{"formula": "CaRh2", "sg": "Fd-3m", "case": "Cd-on-Ca substitution, 1 in 8", "xc": "DFT (PBEsol)", "density of states within about 0.4 eV of the Fermi level [states/eV per atom]": 1.036}
{"formula": "PtPd9Bi2", "sg": "P4/mmm", "case": "neutral interstitial Bi, 24-atom cell", "xc": "r²SCAN+SOC", "density of states within about 0.4 eV of the Fermi level [states/eV per atom]": 0.705}
{"formula": "Zr2PdAl3", "sg": "R-3m", "xc": "optB88-vdW", "density of states within about 0.4 eV of the Fermi level [states/eV per atom]": 0.871}
{"formula": "GdFe2", "sg": "Fd-3m", "case": "neutral Fe-on-Gd antisite, 24-atom cell", "xc": "DFT (PBEsol)", "density of states within about 0.4 eV of the Fermi level [states/eV per atom]": 1.148, "spin polarisation near the Fermi level [%]": -29.98, "net spin moment of the cell [μB]": 78.97, "largest spin moment on one atom [μB]": 6.750}